formula, space group, case, method, result
CoNiSe₃, "R3̄, no. 148", -, optB88-vdW, "near-Fermi-level density of states (DOS, window half-width ≈ 0.2 eV) 0.824 states/eV per atom"
Pt₇In₃, "C2/m, no. 12", +0.8% uniaxial strain along [010], SevenNet-0 (machine-learned potential), cell volume per atom 17 Å3/atom